First-principles data

Calculations on SrGa2Se4 (Cc, #9) with hybrid DFT (HSE06) yield a calculated minimum vertical gap between the valence and conduction bands of 3.07 eV.
Calculations on GeNBr (Pca21, #29) with hybrid DFT (HSE06) yield a calculated minimum vertical gap between the valence and conduction bands of 4.01 eV.
Calculations on Tl2MgF4 (I4/mmm, #139) with hybrid DFT (HSE06) yield a calculated minimum vertical gap between the valence and conduction bands of 4.81 eV and a theoretical density of 7.03 g/cc.
Calculations on Ba2PdH4 (Pnma, #62) with r²SCANh yield a calculated minimum vertical gap between the valence and conduction bands of 2.50 eV, a theoretical density of 5.42 g/cc and a formation energy with respect to competing phases of -23 meV atom⁻¹.
Calculations on SrSeO3 (Pnma, #62) with DFT (PBE) yield a calculated minimum vertical gap between the valence and conduction bands of 4.34 eV.
Calculations on Na3Ni3PtO8 (C2/m, #12) with r²SCAN+U yield a calculated minimum vertical gap between the valence and conduction bands of 0.60 eV.
Calculations on wurtzite InN (P63mc, #186) with hybrid DFT (HSE06) yield a calculated minimum vertical gap between the valence and conduction bands of 0.67 eV. When it is measured, the band gap is 0.7 eV (300 K, direct).
With HSEsol, we obtain for K2MgSiS4 (I-4) a calculated minimum vertical gap between the valence and conduction bands of 4.79 eV, a theoretical density of 2.14 g/cc and a formation energy with respect to competing phases of 45 meV atom⁻¹.
With r²SCAN+U, we obtain for K2MnV2O7 (P-421m, #113) a calculated minimum vertical gap between the valence and conduction bands of 2.46 eV.
Calculations on Li2BaTe2 (I4/mmm) with HSEsol yield a calculated minimum vertical gap between the valence and conduction bands of 1.89 eV, a theoretical density of 4.90 g/cc and a formation energy with respect to competing phases of 26 meV atom⁻¹.
Calculations on EuTe (F-43m, #216) with r²SCAN+D3 yield a calculated minimum vertical gap between the valence and conduction bands of 0.74 eV.
Calculations on NaNbSe2 (P63/mmc, #194) with hybrid DFT (HSE06) yield a calculated minimum vertical gap between the valence and conduction bands of 1.58 eV.
Calculations on LiYCdTe3 (R3m, #160) with r²SCAN+rVV10 yield a calculated minimum vertical gap between the valence and conduction bands of 1.98 eV.
Calculations on NiP2 (I4/mmm) with hybrid DFT (HSE06) yield a calculated minimum vertical gap between the valence and conduction bands of 1.26 eV. Measurements on NiP2 (C2/c) find an optical gap of 0.73 eV (298 K).
With hybrid DFT (HSE06), we obtain for MgInF3 (Pm-3m, #221) a calculated minimum vertical gap between the valence and conduction bands of 4.05 eV.
Calculations on Cu2Ni2CoO5 (C2/m, #12) with r²SCAN+U yield a calculated minimum vertical gap between the valence and conduction bands of 1.11 eV.
Calculations on (HNO3)2(Cl2) (P21/c) with r²SCAN+D4 yield a calculated minimum vertical gap between the valence and conduction bands of 3.20 eV.
Calculations on KBS2 (I-42d, #122) with HSEsol yield a calculated minimum vertical gap between the valence and conduction bands of 3.91 eV, a theoretical density of 2.60 g/cc and a formation energy with respect to competing phases of 171 meV atom⁻¹.
Calculations on Li5CuAs2 (Pmmn, #59) with hybrid DFT (HSE06) yield a calculated minimum vertical gap between the valence and conduction bands of 1.46 eV.
Calculations on MgCd2WO6 (C2, #5) with r²SCANh yield a calculated minimum vertical gap between the valence and conduction bands of 3.59 eV, a theoretical density of 6.83 g/cc and a formation energy with respect to competing phases of 107 meV atom⁻¹.
Calculations on HgCdAsBr2 (P21/c, #14) with hybrid DFT (HSE06) yield a calculated minimum vertical gap between the valence and conduction bands of 2.14 eV.
Calculations on Li3FePdO5 (C2/m, #12) with r²SCAN+U yield a calculated minimum vertical gap between the valence and conduction bands of 1.47 eV.
Calculations on BaSrMn3As4 (Amm2) with hybrid DFT (HSE06) yield a calculated minimum vertical gap between the valence and conduction bands of 0.43 eV.
With DFT (PBE), we obtain for HfGe2O6 (P-31m, #162) a calculated minimum vertical gap between the valence and conduction bands of 4.00 eV.